First-principles data

| crystal | space group | system | theory | remark | result |
|---|---|---|---|---|---|
| PdCoO2 delafossite | - | Zr_Pd, 1 of 7 replaced | r²SCAN+SOC | - | density of states within about 0.4 eV of the Fermi level 0.212 states/eV per atom |
| IrZnGa | P-62m | neutral V_Ga, 27-atom cell, chemical potentials of the pure elements | optPBE-vdW | doubtful: it includes the strain energy of another functional's geometry | formation energy 1.38 eV |
| RhAs | - | (100) film, about 11 Å thick, with P for the outermost As | DFT (r2SCAN) | - | density of states within about 0.2 eV of the Fermi level 0.529 states/eV per atom |
| delafossite LaCuO2 | R-3m | Cr_Cu, 1 of 8 replaced | DFT (r2SCAN) | doubtful: differences from other cells or methods may come from unequal k-meshes, smearings or other settings | largest spin moment on one atom 3.365 μB |
| WMo2O6 | P4_2/mnm | - | PBEsol+DMFT | - | largest lasting moment of a d shell in the paramagnet 0.211 μB; largest instantaneous moment of a d shell 1.663 μB; mass enhancement of the quasiparticles 1.181 |
| V2Rh9Al | P4/mmm | neutral Rh_V, 48-atom cell, chemical potentials of the pure elements | DFT (r2SCAN) | - | formation energy 1.96 eV |
| ordered Mg0.25Cd0.75Se0.5Te0.5 | P3m1 | - | DFT (r2SCAN) | - | lattice constant a 4.467 Å; lattice constant c 29.16 Å |
| InPd4Sb3 (010) surface | Imm2 | 16.8 Å thick | hybrid DFT (HSE06) | doubtful: it includes the strain energy of another functional's geometry | surface energy 1.07 J/m2 |
| Sc4Pd2CuIn | R-3m | - | MACE-MPA-0 (machine-learned potential) | - | shear modulus (Hill average) 31.28 GPa; Young's modulus (Hill average) 82.65 GPa; elastic constant C11 127.1 GPa; elastic constant C12 59.88 GPa; elastic constant C13 46.06 GPa; elastic constant C33 135.6 GPa |
| LiH2SeI | Pmma | neutral Li_i, 40-atom supercell | DFT (r2SCAN) | - | largest shift of a host atom 1.292 Å |
| GdAl2Si2 | P-3m1 | (11-20) surface, 6.3 Å film | DFT (r2SCAN) | - | magnetic moment 1.45 μB/atom |
| HfCo2B2 | I4/mmm | (100) surface, 3.4 Å film | DFT (LDA) | doubtful: it includes the strain energy of another functional's geometry | surface energy 3.58 J/m2 |
| Y4Ru2Ag | - | film with its surfaces parallel to the (0001) planes, film thickness ~8 Å, plane indexed on the ordered lattice, Gd replacing the outermost Y atoms | DFT-PBEsol | - | magnetic moment 2.02 μB/atom |
| Mg9InSn2 | P4/mmm | Pb_In, 1 of 4 replaced | DFT (r2SCAN) | - | density of states within about 0.4 eV of the Fermi level 0.361 states/eV per atom |
| strontium disilicide (SrSi2) | R-3m | - | DFT (r2SCAN) | - | density of states within about 0.4 eV of the Fermi level 0.159 states/eV per atom |
| K3YCl6 | R-3 | - | DFT-PBEsol | - | shear modulus (Hill average) 6.34 GPa; Young's modulus (Hill average) 16.85 GPa; elastic constant C11 28.21 GPa; elastic constant C12 15.14 GPa; elastic constant C13 11.08 GPa; elastic constant C33 19.74 GPa |